Simulation summary

* two-atom system of uncharged Na and Mo in free space, lowest state found, E(AB) − E(A) − E(B): scalar-relativistic LDA (remark: not checked against measurements) interaction energy (1.8 Å apart) 3.439 eV, interaction energy (2 Å apart) 1.272 eV, interaction energy (2.2 Å apart) 0.079 eV, interaction energy (2.4 Å apart) -0.579 eV, interaction energy (2.6 Å apart) -0.908 eV
* an isolated pair of neutral Sc and Ru atoms, lowest electronic state found, relative to the separate atoms: scalar-relativistic MP2 (remark: not checked against measurements) interaction energy (0.3 Å apart) 6408.5 eV, interaction energy (0.35 Å apart) 4315.2 eV, interaction energy (0.4 Å apart) 2999.1 eV, interaction energy (0.45 Å apart) 2157.0 eV, interaction energy (0.5 Å apart) 1588.6 eV, interaction energy (0.6 Å apart) 908.7 eV
* two-atom system of uncharged N and Au in free space, lowest state found, E(AB) − E(A) − E(B): scalar-relativistic LDA (remark: not checked against measurements) interaction energy (0.2 Å apart) 8661.0 eV, interaction energy (0.25 Å apart) 5349.0 eV, interaction energy (0.3 Å apart) 3484.0 eV, interaction energy (0.35 Å apart) 2338.5 eV, interaction energy (0.4 Å apart) 1624.6 eV, interaction energy (0.45 Å apart) 1164.3 eV
* two-atom system of uncharged Mn and Hg in free space, lowest state found, E(AB) − E(A) − E(B): scalar-relativistic Hartree-Fock (remark: not checked against measurements) interaction energy (2.2 Å apart) 2.638 eV, interaction energy (2.4 Å apart) 1.526 eV, interaction energy (2.6 Å apart) 0.895 eV, interaction energy (2.8 Å apart) 0.558 eV
* an isolated pair of neutral Ca and Rb atoms, lowest electronic state found, relative to the separate atoms: scalar-relativistic LDA (remark: not checked against measurements) interaction energy (3.25 Å apart) 0.165 eV, interaction energy (3.5 Å apart) -0.089 eV, interaction energy (3.75 Å apart) -0.229 eV
* an isolated pair of neutral Kr and Nb atoms, lowest electronic state found, relative to the separate atoms: scalar-relativistic Hartree-Fock (remark: not checked against measurements) interaction energy (0.7 Å apart) 726.9 eV, interaction energy (0.8 Å apart) 460.5 eV, interaction energy (0.9 Å apart) 302.0 eV, interaction energy (1 Å apart) 201.5 eV, interaction energy (1.1 Å apart) 137.0 eV, interaction energy (1.2 Å apart) 93.63 eV
* an isolated pair of neutral He and Se atoms, lowest electronic state found, relative to the separate atoms: scalar-relativistic Hartree-Fock (remark: not checked against measurements) interaction energy (0.7 Å apart) 57.67 eV, interaction energy (0.8 Å apart) 34.29 eV, interaction energy (0.9 Å apart) 20.78 eV, interaction energy (1 Å apart) 12.98 eV, interaction energy (1.1 Å apart) 8.470 eV, interaction energy (1.2 Å apart) 5.859 eV
* two-atom system of uncharged In and Cs in free space, lowest state found, E(AB) − E(A) − E(B): scalar-relativistic Hartree-Fock (remark: not checked against measurements) interaction energy (0.35 Å apart) 9720.3 eV, interaction energy (0.4 Å apart) 6811.0 eV, interaction energy (0.45 Å apart) 4927.2 eV, interaction energy (0.5 Å apart) 3646.4 eV, interaction energy (0.6 Å apart) 2058.6 eV, interaction energy (0.7 Å apart) 1221.0 eV
* an isolated pair of neutral Ru and La atoms, lowest electronic state found, relative to the separate atoms: scalar-relativistic ωB97M-V (remark: not checked against measurements) interaction energy (1.4 Å apart) 29.71 eV, interaction energy (1.5 Å apart) 14.98 eV, interaction energy (1.6 Å apart) 5.894 eV, interaction energy (1.8 Å apart) -2.637 eV, interaction energy (2 Å apart) -4.840 eV
* two-atom system of uncharged Si and K in free space, lowest state found, E(AB) − E(A) − E(B): scalar-relativistic MP2 (remark: not checked against measurements) interaction energy (0.15 Å apart) 9542.9 eV, interaction energy (0.2 Å apart) 5487.2 eV, interaction energy (0.25 Å apart) 3455.6 eV, interaction energy (0.3 Å apart) 2357.1 eV, interaction energy (0.35 Å apart) 1708.0 eV, interaction energy (0.4 Å apart) 1221.3 eV
* an isolated pair of neutral Sr and Tc atoms, lowest electronic state found, relative to the separate atoms: scalar-relativistic Hartree-Fock (remark: not checked against measurements) interaction energy (0.7 Å apart) 810.2 eV, interaction energy (0.8 Å apart) 506.1 eV, interaction energy (0.9 Å apart) 317.5 eV, interaction energy (1 Å apart) 200.1 eV, interaction energy (1.1 Å apart) 128.2 eV, interaction energy (1.2 Å apart) 83.37 eV
* two-atom system of uncharged Sc and Co in free space, lowest state found, E(AB) − E(A) − E(B): scalar-relativistic MP2 (remark: not checked against measurements) interaction energy (0.2 Å apart) 10570.4 eV, interaction energy (0.25 Å apart) 6490.1 eV, interaction energy (0.3 Å apart) 4155.0 eV, interaction energy (0.35 Å apart) 2788.3 eV, interaction energy (0.4 Å apart) 1960.0 eV, interaction energy (0.45 Å apart) 1430.1 eV
* two-atom system of uncharged Cr and Ru in free space, lowest state found, E(AB) − E(A) − E(B): scalar-relativistic PBE0 (remark: not checked against measurements) interaction energy (0.25 Å apart) 10756.4 eV, interaction energy (0.3 Å apart) 7029.1 eV, interaction energy (0.35 Å apart) 4698.7 eV, interaction energy (0.4 Å apart) 3277.4 eV, interaction energy (0.45 Å apart) 2350.2 eV, interaction energy (0.5 Å apart) 1723.7 eV
* two-atom system of uncharged Al and W in free space, lowest state found, E(AB) − E(A) − E(B): scalar-relativistic Hartree-Fock (remark: not checked against measurements) interaction energy (0.25 Å apart) 9072.7 eV, interaction energy (0.3 Å apart) 5759.0 eV, interaction energy (0.35 Å apart) 3848.9 eV, interaction energy (0.4 Å apart) 2680.1 eV, interaction energy (0.45 Å apart) 1915.5 eV, interaction energy (0.5 Å apart) 1388.3 eV
* two-atom system of uncharged I and Lu in free space, lowest state found, E(AB) − E(A) − E(B): scalar-relativistic ωB97M-V (remark: not checked against measurements) interaction energy (1.5 Å apart) 41.56 eV, interaction energy (1.6 Å apart) 27.95 eV, interaction energy (1.8 Å apart) 11.21 eV, interaction energy (2 Å apart) 2.800 eV, interaction energy (2.2 Å apart) -1.401 eV, interaction energy (2.4 Å apart) -3.373 eV
* two-atom system of uncharged P and Ba in free space, lowest state found, E(AB) − E(A) − E(B): scalar-relativistic PBE0 (remark: not checked against measurements) interaction energy (0.6 Å apart) 880.7 eV, interaction energy (0.7 Å apart) 532.3 eV, interaction energy (0.8 Å apart) 340.1 eV, interaction energy (0.9 Å apart) 230.7 eV, interaction energy (1 Å apart) 160.8 eV, interaction energy (1.1 Å apart) 111.0 eV